Simulation summary

r2SCAN run on Mn3Sn (P63/mmc), (0001) surface, 6.5 Å film finished: net magnetic moment = 2.82 μB per atom
SevenNet-l3i5 (machine-learned potential) run on Zn2SeTe (P-4m2, No. 115) finished: bulk modulus = 52 GPa